When VO(SeO4) [C2/c, #15] is calculated with DFT (r2SCAN), the m_h* (⊥ bc plane) is 7.9 m0, the hole effective mass along b is 22 m0 and the effective hole mass along the crystallographic c axis is 25 m0.

When the potassium cerium samarium sulfide K3CeSm3S8 [R-3m, #166] is calculated with r2SCAN+rVV10, the effective hole mass parallel to the ab plane is 1.1 m0 and the effective hole mass along the crystallographic c axis is 8.7 m0.

When Cd2MnBr6 [P-31m] is calculated with r2SCAN+U+rVV10, the effective hole mass parallel to the ab plane is 3.9 m0 and the effective hole mass along the crystallographic c axis is 3.2 m0.

When the calcium magnesium plutonium nitride Ca2Mg2PuN4 [C2/m, #12] is calculated with DFT (r2SCAN), the hole effective mass along b is 0.76 m0, the effective hole mass 19° away from the [101] direction is 10 m0 and the effective hole mass 3° away from the [10−1] direction is 16 m0.

When the magnesium iron molybdenum oxide Mg2FeMoO6 [P1, #1] is calculated with r2SCAN+U, the effective hole mass 15° away from the [011] direction is 5.4 m0 and the effective hole mass 15° away from the [110] direction is 11 m0.

When the rubidium palladium uranium sulfide Rb2Pd3US6 [Fmmm, #69] is calculated with DFT (r2SCAN), the effective hole mass along the crystallographic c axis is 2.9 m0, the hole effective mass along b is 3.1 m0 and the hole mass along the a-axis is 3.4 m0.

We ran r2SCAN+rVV10 on C9H13Ga [P-1, #2] and found that its m_h at 9° to [100] is 3.5 m0, its hole effective mass at 20° from the normal to the ac plane is 5.8 m0 and its m_h* (5° from c*) is 26 m0.

When Pr4V5Si4O22 [P-1, #2] is calculated with r2SCAN+U, the effective hole mass 13° away from the [1−10] direction is 1.6 m0 and the effective hole mass 3° away from the [110] direction is 2.0 m0.

We ran DFT (r2SCAN) on EuBiO2I [P21/m] and found that its hole effective mass along b is 23 m0.

When the potassium cerium actinium oxide K3CeAc3O8 [R-3m, #166] is calculated with DFT (r2SCAN), the effective hole mass parallel to the ab plane is 1.7 m0 and the effective hole mass along the crystallographic c axis is 8.0 m0.

We ran DFT (r2SCAN) on CeTeO5 [C2/c] and found that its m_h* (⊥ bc plane) is 1.4 m0, its hole effective mass along b is 2.5 m0 and its effective hole mass along the crystallographic c axis is 3.7 m0.

When the strontium magnesium tungsten oxide Sr2MgWO6 [P21/c, #14] is calculated with DFT (r2SCAN), the hole effective mass along b is 2.0 m0, the hole mass along the a-axis is 2.0 m0 and the effective mass of holes along c* is 4.7 m0.